Task: estimate the HSE06 (partly with r2SCAN force constants) + T-matrix and Boltzmann transport result for Al<sub>Ga</sub> in zinc-blende gallium antimonide (charge q = 0, n<sub>def</sub> = 1×10²⁰ cm⁻³) (remark: the same calculation in r2SCAN missed its lab check).
Answer: lattice thermal conductivity at 300 K with defect scattering from the mass difference only 37.1 W/m·K and κ<sub>lat</sub> at 300 K with the defect modeled as a pure force-constant perturbation 40.2 W/m·K

Q: What does r2SCAN + T-matrix and Boltzmann transport give for S<sub>Ge</sub> in germanium-I (charge q = 0, n<sub>def</sub> = 1×10²⁰ cm⁻³) (remark: this method missed its lab check; rough, as its electronic state depends on the k-points; sensitive to a small gap between the defect's levels)?
A: The lattice thermal conductivity at 300 K with defect scattering from the mass difference only is 55.4 W/m·K and the κ<sub>lat</sub> at 300 K with the defect modeled as a pure force-constant perturbation is 30.6 W/m·K.

Q: What does r2SCAN + T-matrix and Boltzmann transport give for Ga<sub>C</sub> in 4H-silicon carbide (polytype 4H, C h-site, defect charge +1, spin 2S = 2, no carrier-phonon scattering, orientational average) (remark: this method missed its lab check on dopants that give free carriers; the defect's scattering is probably a little low; leaves out scattering by the defect's spin or reorientation)?
A: The phonon thermal conductivity at 300 K and a defect density of 1 × 10¹⁷ cm⁻³ is 423 W/m·K, the phonon thermal conductivity at 300 K and a defect density of 1 × 10¹⁸ cm⁻³ is 388 W/m·K, the phononic thermal conductivity at 300 K with 1 × 10¹⁹ defects per cubic centimetre is 279 W/m·K and the phononic thermal conductivity at 300 K with 1 × 10²⁰ defects per cubic centimeter is 136 W/m·K.

Q: What does HSE06 (partly with r2SCAN force constants) + T-matrix and Boltzmann transport give for Cu<sub>C</sub> in C (carbon) (Fd-3m) (net charge: -1, unpaired electrons: 2, free-carrier scattering omitted) (remark: the same calculation in r2SCAN missed its lab check on dopants that give free carriers; leaves out scattering by the defect's spin or reorientation; rough, as it's largely extrapolated to long waves; rough, as its spin state depends on the k-points)?
A: The κ<sub>L</sub> at 300 K with 1 × 10²¹ defects/cm³ is 136 W/m·K.

Q: What does r2SCAN + T-matrix and Boltzmann transport give for Zn on Si's site in zinc-blende GeSi (F-43m) (ordered model, charge -2, no free-carrier scattering) (remark: this method missed its lab check on dopants that give free carriers; the real, disordered material conducts heat much less well)?
A: The phonon thermal conductivity at 300 K and a defect density of 1 × 10¹⁷ cm⁻³ is 127 W/m·K, the phonon thermal conductivity at 300 K and a defect density of 1 × 10¹⁸ cm⁻³ is 124 W/m·K, the phononic thermal conductivity at 300 K with 1 × 10¹⁹ defects per cubic centimetre is 104 W/m·K, the phononic thermal conductivity at 300 K with 1 × 10²⁰ defects per cubic centimeter is 58.9 W/m·K and the κ<sub>L</sub> at 300 K with 1 × 10²¹ defects/cm³ is 23.9 W/m·K.

Q: What does PBEsol (partly with r2SCAN force constants) + T-matrix and Boltzmann transport give for Ag<sub>In</sub> in bixbyite indium(III) oxide (Ia-3) (In site with C2 symmetry, neutral charge state, defect concentration 1 × 10²⁰ cm⁻³) (remark: the same calculation in r2SCAN missed its lab check; the change in the bonds probably reaches beyond the atoms calculated)?
A: The phonon thermal conductivity at 300 K with mean free paths limited to 20 nm by boundary scattering is 3.47 W/m·K, the phonon thermal conductivity at 300 K with mean free paths limited to 100 nm by boundary scattering is 5.78 W/m·K and the phonon thermal conductivity at 300 K with mean free paths limited to 1000 nm by boundary scattering is 9.71 W/m·K.

Q: What does PBEsol (partly with r2SCAN force constants) + T-matrix and Boltzmann transport give for Ge on Ga's site in ZnInGaO4 (R3m) (ordered model, charge +1, no free-carrier scattering, 1e20 defects/cm³, averaged over directions) (remark: the same calculation in r2SCAN missed its lab check on dopants that give free carriers; the real, disordered material conducts heat much less well)?
A: The lattice thermal conductivity at 300 K with defect scattering from the mass difference only is 23.2 W/m·K.

Task: estimate the PBEsol (partly with r2SCAN force constants) + T-matrix and Boltzmann transport result for Ga<sub>B</sub> in cubic boron arsenide (F-43m) (charge q = 0, n<sub>def</sub> = 1×10²⁰ cm⁻³) (remark: the same calculation in r2SCAN missed its lab check).
Answer: phonon thermal conductivity at 300 K with mean free paths limited to 20 nm by boundary scattering 18.7 W/m·K, phonon thermal conductivity at 300 K with mean free paths limited to 100 nm by boundary scattering 51.7 W/m·K and phonon thermal conductivity at 300 K with mean free paths limited to 1000 nm by boundary scattering 106 W/m·K

Task: estimate the HSE06 (partly with r2SCAN force constants) + T-matrix and Boltzmann transport result for Ag<sub>i</sub> in silicon-I (q = +1, without phonon-carrier scattering) (remark: the same calculation in r2SCAN missed its lab check on dopants that give free carriers; rough, as it's largely extrapolated to long waves).
Answer: κ<sub>L</sub> at 300 K with 1 × 10²¹ defects/cm³ 21.1 W/m·K

Q: What does r2SCAN + T-matrix and Boltzmann transport give for H<sub>i</sub> in zinc-blende aluminum arsenide (F-43m) ([defect] = 1×10²⁰ cm⁻³, q = -1, ignoring scattering from mobile carriers) (remark: this method missed its lab check on dopants that give free carriers; the defect's scattering is probably a little low)?
A: The phonon thermal conductivity at 300 K with mean free paths limited to 20 nm by boundary scattering is 7.09 W/m·K, the phonon thermal conductivity at 300 K with mean free paths limited to 100 nm by boundary scattering is 15.2 W/m·K and the phonon thermal conductivity at 300 K with mean free paths limited to 1000 nm by boundary scattering is 29.1 W/m·K.

Q: What does HSE06 (partly with r2SCAN force constants) + T-matrix and Boltzmann transport give for Si<sub>i</sub> in BN (boron nitride) (F-43m) (neutral charge state) (remark: the same calculation in r2SCAN missed its lab check; rough, as it's largely extrapolated to long waves; from a small supercell, whose images affect the defect strongly)?
A: The κ<sub>L</sub> at 300 K with 1 × 10²¹ defects/cm³ is 66.5 W/m·K.

Q: What does PBEsol (partly with r2SCAN force constants) + T-matrix and Boltzmann transport give for La<sub>Hf</sub> in baddeleyite-type hafnia (-1 charge state, excluding phonon scattering by free carriers, isotropic average) (remark: the same calculation in r2SCAN missed its lab check on dopants that give free carriers; the defect's scattering is probably a little low; the host's anharmonic force constants fit less well than usual)?
A: The phonon thermal conductivity at 300 K and a defect density of 1 × 10¹⁷ cm⁻³ is 13.1 W/m·K, the phonon thermal conductivity at 300 K and a defect density of 1 × 10¹⁸ cm⁻³ is 13.1 W/m·K, the phononic thermal conductivity at 300 K with 1 × 10¹⁹ defects per cubic centimetre is 12.9 W/m·K, the phononic thermal conductivity at 300 K with 1 × 10²⁰ defects per cubic centimeter is 11.1 W/m·K and the κ<sub>L</sub> at 300 K with 1 × 10²¹ defects/cm³ is 6.26 W/m·K.

Task: estimate the HSE06 (partly with r2SCAN force constants) + T-matrix and Boltzmann transport result for a vacant O lattice site in wurtzite beryllia (charge state +2, free-carrier scattering neglected, defect concentration 1 × 10²⁰ cm⁻³, directionally averaged) (remark: the same calculation in r2SCAN missed its lab check on dopants that give free carriers; the defect's scattering is probably a little low; a lower structure may have been missed; this charge state may not be the stable one).
Answer: phonon thermal conductivity at 300 K with mean free paths limited to 20 nm by boundary scattering 40.6 W/m·K, phonon thermal conductivity at 300 K with mean free paths limited to 100 nm by boundary scattering 82.0 W/m·K and phonon thermal conductivity at 300 K with mean free paths limited to 1000 nm by boundary scattering 130 W/m·K

Task: estimate the HSE06 (partly with r2SCAN force constants) + T-matrix and Boltzmann transport result for Mo<sub>Ga</sub> in zinc-blende gallium(III) phosphide (F-43m) (q = -1, without phonon-carrier scattering) (remark: the same calculation in r2SCAN missed its lab check on dopants that give free carriers; the defect's scattering is probably a little low; from a small supercell, whose images affect the defect strongly).
Answer: phonon thermal conductivity at 300 K and a defect density of 1 × 10¹⁷ cm⁻³ 114 W/m·K, phonon thermal conductivity at 300 K and a defect density of 1 × 10¹⁸ cm⁻³ 113 W/m·K, phononic thermal conductivity at 300 K with 1 × 10¹⁹ defects per cubic centimetre 109 W/m·K, phononic thermal conductivity at 300 K with 1 × 10²⁰ defects per cubic centimeter 84.9 W/m·K and κ<sub>L</sub> at 300 K with 1 × 10²¹ defects/cm³ 40.6 W/m·K

Task: estimate the r2SCAN + T-matrix and Boltzmann transport result for C<sub>N</sub> in w-aluminum nitride ([defect] = 1×10²⁰ cm⁻³, q = -1, ignoring scattering from mobile carriers) (remark: this method missed its lab check on dopants that give free carriers; the defect's scattering is probably a little low; the change in the bonds probably reaches beyond the atoms calculated).
Answer: phonon thermal conductivity normal to the c-axis at 300 K 314 W/m·K and κ<sub>L</sub> ∥ c at 300 K 282 W/m·K

Q: What does r2SCAN + T-matrix and Boltzmann transport give for Pt<sub>Al</sub> in alpha-aluminum oxide (R-3c) (charge state +1, free-carrier scattering neglected, defect concentration 1 × 10²⁰ cm⁻³, directionally averaged) (remark: this method missed its lab check on dopants that give free carriers; the defect's scattering is probably a little low)?
A: The κ<sub>lat</sub> at 300 K with the defect modeled as a pure force-constant perturbation is 36.3 W/m·K.

Q: What does PBEsol (partly with r2SCAN force constants) + T-matrix and Boltzmann transport give for Li<sub>Ga</sub> in hexagonal gallium(III) nitride (charge state -2, free-carrier scattering neglected, defect concentration 1 × 10²⁰ cm⁻³, directionally averaged) (remark: the same calculation in r2SCAN missed its lab check on dopants that give free carriers)?
A: The lattice thermal conductivity at 300 K with defect scattering from the mass difference only is 155 W/m·K.

Q: What does PBEsol (partly with r2SCAN force constants) + T-matrix and Boltzmann transport give for Sb<sub>Si</sub> in beta-silicon nitride (P6<sub>3</sub>/m) (orientationally averaged, 1×10²⁰ cm⁻³ defects in the -1 charge state, Sb displaced on relaxation into an interstitial–vacancy-like pair, without phonon–carrier scattering) (remark: the same calculation in r2SCAN missed its lab check on dopants that give free carriers; the defect's scattering is probably a little low; this method makes the pure crystal's conductivity far too high)?
A: The κ<sub>lat</sub> at 300 K with the defect modeled as a pure force-constant perturbation is 77.8 W/m·K.

Task: estimate the r2SCAN + T-matrix and Boltzmann transport result for Ni<sub>i</sub> in zinc-blende aluminum antimonide (charge q = 0, n<sub>def</sub> = 1×10²⁰ cm⁻³) (remark: this method missed its lab check).
Answer: lattice thermal conductivity κ<sub>L</sub> at 300 K with the defect modeled as a massless force-constant perturbation 34.8 W/m·K

Task: estimate the r2SCAN + T-matrix and Boltzmann transport result for As on O's site in MgO (Fm-3m) (charge +1, 2 unpaired electrons, no free-carrier scattering, 1e20 defects/cm³) (remark: this method missed its lab check on dopants that give free carriers; leaves out scattering by the defect's spin or reorientation).
Answer: lattice thermal conductivity at 300 K with defect scattering from the mass difference only 44.8 W/m·K

Q: What does HSE06 (partly with r2SCAN force constants) + T-matrix and Boltzmann transport give for Ni<sub>i</sub> in zinc-blende gallium(III) arsenide (F-43m) (neutral charge state) (remark: the same calculation in r2SCAN missed its lab check)?
A: The phonon thermal conductivity at 300 K and a defect density of 1 × 10¹⁷ cm⁻³ is 46.1 W/m·K, the phonon thermal conductivity at 300 K and a defect density of 1 × 10¹⁸ cm⁻³ is 45.6 W/m·K, the phononic thermal conductivity at 300 K with 1 × 10¹⁹ defects per cubic centimetre is 41.7 W/m·K, the phononic thermal conductivity at 300 K with 1 × 10²⁰ defects per cubic centimeter is 27.5 W/m·K and the κ<sub>L</sub> at 300 K with 1 × 10²¹ defects/cm³ is 12.6 W/m·K.

Q: What does r2SCAN + T-matrix and Boltzmann transport give for a vacancy on O's site in wurtzite ZnO (P63mc) (charge +2, no free-carrier scattering, 1e20 defects/cm³) (remark: this method missed its lab check on dopants that give free carriers; the defect's scattering is probably a little low; a lower structure may have been missed; this charge state may not be the stable one)?
A: The phonon thermal conductivity normal to the c-axis at 300 K is 26.4 W/m·K and the κ<sub>L</sub> ∥ c at 300 K is 29.3 W/m·K.